Computed values

| formula | symmetry | method | conduction-band effective mass [m₀] |
|---|---|---|---|
| PbRhTeO6 | P-31c | r²SCAN | 6.10 |
| Tl4AtCl3 | Cmmm | r2SCAN+rVV10 | 0.37 |
| Li5BiS4 | Immm | r²SCAN | 0.51 |
| SnGe2Se6 | C2/c | r2SCAN+rVV10 | 0.40 |
| NaH3F4 | R-3c | r²SCAN | 0.60 |
| Sr3Si2As4 | C2/c | r2SCAN+rVV10 | 0.42 |
| CeNCl | P4/nmm | r²SCAN | 20.00 |
| Ba2Zn2As2O | P6_3/mmc | r²SCAN | 0.09 |
| Mn2Hf3S8 | C2/m | r²SCAN | 0.73 |
| La2CdCl8 | C2/m | r2SCAN+rVV10 | 29.00 |
| NaTlIn2Br8 | R32 | r2SCAN+rVV10 | 0.64 |
| TcBr4 | P2/c | r2SCAN+rVV10 | 3.00 |
| FeZrI6 | P-31m | r2SCAN+U+rVV10 | 2.70 |
| Cs2GeCl5F | I4mm | r2SCAN+rVV10 | 0.68 |
| Ba3GeS5 | I4/mcm | r2SCAN+rVV10 | 0.61 |
| KRuHCl6 | P-1 | r2SCAN+rVV10 | 6.20 |
| Ti2PdPtSn2 | Pm | r²SCAN | 1.30 |
| Y2ZnSe4 | Fd-3m | r2SCAN+rVV10 | 0.22 |
| CuVO3 | Cm | r²SCAN | 2.10 |
| Cs2LiScSb2 | Ibam | r2SCAN+rVV10 | 1.50 |
| NaCd2InTe4 | I-42m | r2SCAN+rVV10 | 0.15 |
| Rb3LaSc2Se6 | C2/m | r2SCAN+rVV10 | 0.77 |
| Cs2SnSeS2 | C2/m | r2SCAN+rVV10 | 0.54 |
| BaCaZnSn | F-43m | r²SCAN | 0.17 |